First-principles data

HSE06 hybrid DFT predicts that Al on Hf's site next to N on O's site in HfZrO4 (space group Pc) (an ordered alloy, in its lowest form at each charge) (remark: the pair may not be bound; the supercell may bias an open shell's anisotropy; its two charges lie on unlike sites or axes; not checked against measurements) has an ε(+1/-2) − E_VBM at ΔV/V = -1.5% (hydrostatic) of 2.446 eV, an ε(+1/-2) − E_VBM at ΔV/V = +1.5% (hydrostatic) of 2.466 eV, a (+1/-2) charge transition level above the VBM at -2% biaxial strain in the (001) plane of 2.415 eV, a thermodynamic transition level ε(+1/-2) relative to the valence band maximum, uniaxial stress along [100] giving -1% strain of 2.437 eV and a thermodynamic transition level ε(+1/-2) relative to the valence band maximum, uniaxial stress along [100] giving +1% strain of 2.468 eV.
HSE06 hybrid DFT predicts that a N-on-O substitution in rhombohedral LAO (space group R-3c, no. 167) (global-minimum configuration found for each charge state) (remark: rough, as the host's stress is far from linear; the supercell may bias an open shell's anisotropy; not checked against measurements) has an ε(0/-1) − E_VBM at ΔV/V = -1.5% (hydrostatic) of 1.959 eV, an ε(0/-1) − E_VBM at ΔV/V = +1.5% (hydrostatic) of 1.943 eV, a (0/-1) charge transition level above the VBM at +2% biaxial strain in the (001) plane of 1.891 eV, a (0/-1) charge transition level above the VBM at -1% strain under uniaxial stress along [100], most favorable defect orientation of 1.865 eV and a (0/-1) charge transition level above the VBM at +1% strain under uniaxial stress along [100], most favorable defect orientation of 1.935 eV.
HSE06 hybrid DFT predicts that a vacancy of Si next to a vacancy of Si in diamond cubic Si (space group Fd-3m) (in its lowest form at each charge) (remark: the spin is unsure) has an ε(+1/0) − E_VBM at ΔV/V = -1.5% (hydrostatic) of 0.134 eV, an ε(+1/0) − E_VBM at ΔV/V = +1.5% (hydrostatic) of 0.208 eV, a (+1/0) transition level above the valence band maximum under +2% biaxial (001) in-plane strain, for the lowest-energy orientation of 0.037 eV, a (+1/0) charge transition level above the VBM at -1% strain under uniaxial stress along [110], most favorable defect orientation of 0.052 eV and a (+1/0) charge transition level above the VBM at +1% strain under uniaxial stress along [110], most favorable defect orientation of 0.142 eV.
HSE06 hybrid DFT gives C on O's site next to Si on Ga's site in beta-Ga2O3 (space group C2/m) (in its lowest form at each charge) (remark: the supercell may bias an open shell's anisotropy; its two charges lie on unlike sites or axes; not checked against measurements) an ε(0/-1) − E_VBM at ΔV/V = -1.5% (hydrostatic) of 3.646 eV, an ε(0/-1) − E_VBM at ΔV/V = +1.5% (hydrostatic) of 3.518 eV, a (0/-1) charge transition level above the VBM at -2% biaxial strain in the (001) plane of 3.604 eV, a (0/-1) charge transition level above the VBM at +2% biaxial strain in the (001) plane of 3.457 eV, a thermodynamic transition level ε(0/-1) relative to the valence band maximum, uniaxial stress along [100] giving -1% strain of 3.634 eV and a thermodynamic transition level ε(0/-1) relative to the valence band maximum, uniaxial stress along [100] giving +1% strain of 3.527 eV.
HSE06 hybrid DFT predicts that a C-on-O substitution neighboring a F-on-O substitution in monoclinic hafnia (global-minimum configuration found for each charge state) (remark: the pair may not be bound; the supercell may bias an open shell's anisotropy; not checked against measurements) has an ε(+4/+2) − E_VBM at ΔV/V = -1.5% (hydrostatic) of 2.611 eV, an ε(+4/+2) − E_VBM at ΔV/V = +1.5% (hydrostatic) of 2.601 eV, a (+4/+2) charge transition level above the VBM at -2% biaxial strain in the (001) plane of 2.659 eV, a (+4/+2) charge transition level above the VBM at +2% biaxial strain in the (001) plane of 2.612 eV, a thermodynamic transition level ε(+4/+2) relative to the valence band maximum, uniaxial stress along [100] giving -1% strain of 2.622 eV and a thermodynamic transition level ε(+4/+2) relative to the valence band maximum, uniaxial stress along [100] giving +1% strain of 2.568 eV.
HSE06 hybrid DFT predicts that an O interstitial defect in hexagonal gallium(III) nitride (global-minimum configuration found for each charge state) (remark: not checked against measurements) has an ε(0/-2) − E_VBM at ΔV/V = -1.5% (hydrostatic) of 2.826 eV, an ε(0/-2) − E_VBM at ΔV/V = +1.5% (hydrostatic) of 2.819 eV, a (0/-2) charge transition level above the VBM at -2% biaxial strain in the (001) plane of 2.864 eV, a (0/-2) charge transition level above the VBM at +2% biaxial strain in the (001) plane of 2.759 eV, a (0/-2) charge transition level above the VBM at -1% strain under uniaxial stress along [100], most favorable defect orientation of 2.808 eV and a (0/-2) charge transition level above the VBM at +1% strain under uniaxial stress along [100], most favorable defect orientation of 2.799 eV.
HSE06 hybrid DFT gives a Se-on-N substitution in β-silicon nitride (space group P63/m, no. 176) (global-minimum configuration found for each charge state) (remark: a doubtful state; its two charges lie on unlike sites or axes; not checked against measurements) an ε(+1/-1) − E_VBM at ΔV/V = -1.5% (hydrostatic) of 3.855 eV, an ε(+1/-1) − E_VBM at ΔV/V = +1.5% (hydrostatic) of 3.822 eV, a (+1/-1) charge transition level above the VBM at +2% biaxial strain in the (001) plane of 3.628 eV, a (+1/-1) charge transition level above the VBM at -1% strain under uniaxial stress along [100], most favorable defect orientation of 3.879 eV and a (+1/-1) charge transition level above the VBM at +1% strain under uniaxial stress along [100], most favorable defect orientation of 3.838 eV.
HSE06 hybrid DFT gives a Mg-on-Al substitution neighboring a H interstitial defect in wurtzite aluminum nitride (global-minimum configuration found for each charge state) (remark: not checked against measurements) an ε(+1/0) − E_VBM at ΔV/V = -1.5% (hydrostatic) of 0.109 eV, an ε(+1/0) − E_VBM at ΔV/V = +1.5% (hydrostatic) of 0.135 eV, a (+1/0) charge transition level above the VBM at -2% biaxial strain in the (001) plane of 0.166 eV, a (+1/0) charge transition level above the VBM at +2% biaxial strain in the (001) plane of 0.063 eV, a (+1/0) charge transition level above the VBM at -1% strain under uniaxial stress along [100], most favorable defect orientation of 0.136 eV and a (+1/0) charge transition level above the VBM at +1% strain under uniaxial stress along [100], most favorable defect orientation of 0.112 eV.